DFT results

| formula | space group | system | method | remark | result |
|---|---|---|---|---|---|
| hydroxylated m-ZrO2(-111) surface (4.5 bridging OH/nm²) | - | reaction O-H* + Hf(NMe2)4 → O-Hf(NMe2)3* + HNMe2 (Hf(NMe2)4 = tetrakis(dimethylamido)hafnium) at a full inhibitor layer of butanethiol (bound by BuSH + OH* → C4H9S* + H2O; 3.0 per nm²), in-plane cell area 1.33 nm², pressure of the gas 10 Pa | transition-state theory on rev-vdW-DF2//r2SCAN+rVV10 | not checked against measurements; with estimated vibrations | log10(k/s⁻¹) from the adsorbed state at 250 °C -7.5 |
| Si(100)-p(2×2) + 5.1 Cl/nm², adsorbed on the bare buckled-dimer surface | - | reaction Cl(g) → Cl(surface), simulation cell with a 1.18 nm² cross-section parallel to the surface | HSE06//r2SCAN+rVV10 | r2SCAN+rVV10 missed its lab check on metals | average reaction energy from zero to this coverage -3.97 eV |
| (100) HfF4 | - | reaction Hf* + 4 F* + 2 SiBr4(g) → Hf vacancy + HfF2Br2(g) + 2 SiFBr3(g) at a top Hf atom (originally bonded to 6 F), simulation cell with a 1.52 nm² cross-section parallel to the surface | ωB97M-V//r2SCAN+rVV10 | r2SCAN+rVV10 missed its lab check on which materials etch | overall reaction energy per atom removed 2.98 eV |
| the reaction chain-C6* → 2 CCC* on Al-terminated θ-CuAl2(001) | - | chain-C6: a chain of bare carbon atoms | harmonic transition-state theory on optB88-vdW//rev-vdW-DF2 | the same calculation in rev-vdW-DF2 missed its lab check on barriers; a much lower path may exist | lg(k_fwd/s⁻¹) at 200 °C -3.9; lg(k_fwd/s⁻¹) at 300 °C -1.1; lg(k_fwd/s⁻¹) at 400 °C 0.9 |
| CH3F(ads) → CH3(ads) + F(ads) on Si-terminated PtSi(011) (axes b < a < c) | - | - | harmonic transition-state theory on optB88-vdW//rev-vdW-DF2 | the same calculation in rev-vdW-DF2 missed its lab check on barriers | lg(k_fwd/s⁻¹) at 200 °C 8.7; lg(k_fwd/s⁻¹) at 300 °C 9.2; lg(k_fwd/s⁻¹) at 400 °C 9.6; log10 of the reverse rate constant in s⁻¹ at 300 °C, per site at unit coverages -17.7; base-10 logarithm of the reactive sticking coefficient at 300 °C -2.6 |
| vacancy–impurity complex In_B–V_N in 2D h-BN (free-standing monolayer) | - | - | r2SCAN+rVV10 | depends on the cell's size; not checked against measurements | pairing energy for neutral defects (positive = bound) 5.06 eV |
| F occupying the oxygen site in amorphous 10:1:1 In-Ga-Zn oxide | - | at an O site with original In–O bond lengths of 2.01, 2.12 and 2.14 Å | HISS | a learned potential made the glass; not checked against measurements; one site in one model | charge-state transition level (1+/1-) under the CBM -0.53 eV |
| clean Co(0001) | - | reaction C6H6N* + H2O → aniline + OH* at a full inhibitor layer of aniline (bound by aniline → C6H6N* + ½ H2; 2.0 per nm²), cell footprint 1.47 nm² | rev-vdW-DF2//r2SCAN+rVV10 | r2SCAN+rVV10 missed its lab check on layers' densities and losses; an unconfirmed saddle; the reference surface isn't in its lowest form; the saddle covers only part of the step; the top comes before the co-reactant splits | apparent barrier (transition state vs. separated reactants) -0.42 eV |
| clean W(110) | - | tetrakis(dimethylamido)hafnium adsorbed on a full inhibitor layer of 3-hexyne (bound by hexyne → C6H9* + ½ H2; 3.4 per nm²), in-plane cell area 1.48 nm², pressure of the gas 10 Pa | transition-state theory on r2SCAN+rVV10 | not checked against measurements; with estimated vibrations | log10 of the equilibrium site occupancy (fraction of sites) by the intact molecule at 250 °C, neglecting reactions -9.0 |
| splitting of chemisorbed Ru(C2H5) into a ruthenium adatom and adsorbed C2H5 on Ru(10-11) | - | - | optB88-vdW//rev-vdW-DF2 | the same calculation in rev-vdW-DF2 missed its lab check; an earlier saddle may be higher | ETS − EIS, with the adsorbed reactant as initial state 0.55 eV |
| Al2Nb3C | P4_132, #213 | relaxed using the r2SCAN functional | LAK | - | ρ₀ × λ, isotropic constant electron mean free path 33.9 ×10⁻¹⁶ Ω m² |
| PdHfSi | Pnma, #62 | r2SCAN-relaxed structure, b < a < c | HSE06 + Boltzmann transport with a constant mean free path | the same calculation in r2SCAN missed its lab check; its Fermi surface is small, so slight doping could change this greatly; the mean Hall coefficient's sign depends on the scattering that is assumed | 1/(e·abs(mean RH)) at 295 K 0.124 ×10²² cm⁻³; Hall-effect mobility at 295 K per nm of carrier mean free path 2.83 cm²/(V s) |
| amorphous InGaZnO_x (In/Ga/Zn molar ratio 3/1/1) | - | In atom (neighbours O at 2.08, 2.12, 2.17, 2.17 and 2.18 Å; nearest metal In at 3.24 Å; 2.22 Å from the defect) at an O vacancy (charge +2; the missing O was bonded to 2 In and 1 Ga; nearest metals Ga at 1.9 Å, In at 2.2 Å, In at 2.2 Å, In at 3.4 Å and In at 3.8 Å) | r²SCAN | not checked against measurements; a learned potential made the glass; includes a lasting rearrangement of the glass; without the cell's charged background, about 0.2 eV higher per unit of positive charge; with the core hole its sign may differ | In 1s binding energy shift without final-state effects, relative to the In average in the defect-free film 0.23 eV; In 1s BE shift (initial state only, same atom, defective minus pristine) 0.78 eV |
| rhodium aluminide | Pm-3m, #221 | vacancy on the Rh sublattice | GGA-PBEsol | the same calculation in r2SCAN missed its lab check on diffusion in compounds | barrier height for migration 3.52 eV; diffusion activation energy Q, E_f + Em, stoichiometric composition at 300 °C 4.45 eV |
| Co(CO)3(NO) on the bare NiAl(110) surface | - | intact molecule, surface coverage 1.08 nm^-2 | r2SCAN+rVV10 | - | largest change in Co-N bond length on adsorption 0.232 Å; largest change in Co-C bond length on adsorption 0.154 Å |
| gas-phase dissociative ionization e⁻ + Ru(allyl)(cod) → Ru(cod)⁺ + allyl + 2 e⁻ | - | cod: 1,5-cyclooctadiene | r2SCAN-D4//ωB97X-D3(BJ) | not checked against measurements | thermochemical threshold at 0 K 8.83 eV |